{"formula": "Y3Mg3Ag2", "sg": "P-62m", "xc": "DFT (r2SCAN)", "main component V_zz of the EFG tensor at Y [×10²¹ V/m²]": 5.10, "η of the EFG at Y": 0.58, "main component V_zz of the EFG tensor at Mg [×10²¹ V/m²]": -1.22, "η of the EFG at Mg": 0.69, "magnitude of C_Q(Mg) [MHz]": 5.86, "highest Mg NQR frequency [MHz]": 1.63}
{"formula": "Ir4Mg", "sg": "I4/m, no. 87", "xc": "DFT (r2SCAN)", "shear modulus [GPa]": 155, "E-modulus [GPa]": 390, "lateral contraction ratio ν": 0.26, "volumetric mass density [g/cc]": 18.3, "bulk modulus (K) [GPa]": 267, "universal anisotropy": 0.30}
{"formula": "ScNbRuRh", "sg": "F-43m", "xc": "DFT (r2SCAN)", "number of electrons in occupied 4d states per Rh atom": 8.3, "mean energy of the filled rhodium 4d states measured from the Fermi level [eV]": -3.53}
{"formula": "Al2LaB28", "sg": "P1, no. 1", "xc": "DFT (r2SCAN)", "hole effective mass at 18 degrees from the direction perpendicular to the bc plane [m_0]": 1.3, "hole effective mass along a direction 12° from [01−1] [m_0]": 1.7, "hole effective mass along a direction 24° from [011] [m_0]": 3.7}
{"formula": "Ga4La3Si6", "sg": "P-3m1, no. 164", "xc": "DFT (r2SCAN)", "remark": "metallic, and in good metals electrons carry most of the heat", "Pugh ratio (K/G)": 2.96, "longitudinal speed of sound [km s⁻¹]": 4.62, "transverse sound velocity [km s⁻¹]": 2.23, "average elastic wave velocity v_m [km s⁻¹]": 2.50, "θ_D [K]": 267, "κ_L,min [W/m·K]": 0.65}
{"formula": "Mg2MnPd4Sb", "sg": "R-3m", "xc": "DFT (r2SCAN)", "net magnetization [μB per atom]": 0.00}
{"formula": "AcNdK2O4", "sg": "P2/m, no. 10", "xc": "r2SCAN shifted to the HSE06 gap", "refractive index n for 589 nm light polarised normal to (001)": 1.80, "refractive index for 589 nm light polarised parallel to the b-axis": 1.89, "real part of the refractive index for E ∥ a at 589 nm": 1.89}
{"formula": "HfMgNa2Se4", "sg": "P2/m, no. 10", "xc": "DFT (r2SCAN)", "electron mass parallel to the b-axis [m_0]": 0.22, "effective mass of electrons in the [101] direction [m_0]": 1.0, "electron effective mass along a direction 4° from [10−1] [m_0]": 48}
{"formula": "Co6MgGe6", "sg": "Immm, no. 71", "xc": "DFT (r2SCAN)", "main component V_zz of the EFG tensor at Mg [×10²¹ V/m²]": -1.10, "η of the EFG at Mg": 0.01, "magnitude of C_Q(Mg) [MHz]": 5.31, "highest Mg NQR frequency [MHz]": 1.59}
{"formula": "Li4SmDy3S8", "sg": "R-3m", "xc": "DFT (r2SCAN)", "electron band mass [m_0]": 0.51}
{"formula": "Zr3Ir4Ge2Si2", "sg": "Immm", "xc": "DFT (r2SCAN)", "color coordinate L*": 74, "a* (CIELAB colour)": 1, "b* (CIELAB color)": -1, "C* (CIELAB color)": 1}
{"formula": "AlAu5Ag2", "sg": "Pbam, no. 55", "xc": "DFT (r2SCAN)", "color coordinate L*": 88, "a* (CIELAB colour)": -1, "b* (CIELAB color)": 10, "C* (CIELAB color)": 10}
{"formula": "In2Au15Sr2", "sg": "R-3m, no. 166", "xc": "DFT (r2SCAN)", "absorptive part ε_2 of the interband dielectric function averaged from 800 to 2500 nm": 44}
{"formula": "LuNa3Br6", "sg": "P-31c, no. 163", "xc": "r2SCAN+rVV10", "effective mass of conduction electrons within the a–b plane [m_0]": 3.5, "effective mass of electrons along the crystallographic c axis [m_0]": 3.9}
{"formula": "VTaK2O6", "sg": "P4mm, no. 99", "xc": "DFT (r2SCAN)", "spin-orbit-corrected cohesive energy E_coh [eV atom⁻¹]": 5.75}
{"formula": "RbK3Cr2O8", "sg": "P-3m1", "xc": "DFT (r2SCAN)", "Bader partial charge averaged over Rb sites [e]": 0.88, "Bader partial charge averaged over K sites [e]": 0.89, "Bader partial charge averaged over Cr sites [e]": 2.17, "Bader partial charge averaged over O sites [e]": -0.99}
{"formula": "AlNi2La2", "sg": "P4/mbm, no. 127", "xc": "DFT (r2SCAN)", "calculated bandgap energy [eV]": 0.00}
{"formula": "Ba5SeS4", "sg": "Immm", "xc": "r2SCAN+rVV10", "pressure derivative of the band gap [meV/GPa]": -39.4, "calculated band gap volume deformation potential [eV]": 1.78, "calculated hydrostatic deformation potential of the lowest direct gap (dE/d ln V) [eV]": 1.88, "bulk modulus (K) [GPa]": 45.3}
{"formula": "C9H13NO2S", "sg": "P2_1, no. 4", "xc": "r2SCAN+rVV10", "electron band mass [m_0]": 6.20}
{"formula": "NpCl4", "sg": "I4_1/amd, no. 141", "lab value": "density 4.92 g/cm³ (given as specific gravity)", "xc": "r2SCAN+rVV10", "volumetric mass density [g/cc]": 4.92}
{"formula": "Sn4Al2La3", "sg": "C2/m, no. 12", "xc": "DFT (r2SCAN)", "ρ × λ (worst axis) [×10⁻¹⁶ Ω m²]": 28.8}
{"formula": "Hg3TlCl7", "sg": "C2/m, no. 12", "xc": "r2SCAN+rVV10", "main component V_zz of the EFG tensor at Tl [×10²¹ V/m²]": -14.1, "η of the EFG at Tl": 0.39}
{"formula": "ZrPdAu2", "sg": "Pmmn", "xc": "DFT (r2SCAN)", "magnitude of C_Q(Pd) [MHz]": 120, "highest Pd NQR frequency [MHz]": 32.3}
{"formula": "ErTbCF2", "sg": "P3m1, no. 156", "xc": "DFT (r2SCAN)", "density-of-states mass of conduction electrons [m_0]": 1.4, "conduction band effective density of states N_c at 300 K [cm^-3]": 4e+19, "gap to the next-higher conduction band [eV]": 3.04, "hole mass [m_0]": 2.3, "hole DOS effective mass [m_0]": 8.2, "effective valence band density of states (300 K) [cm^-3]": 5.8e+20}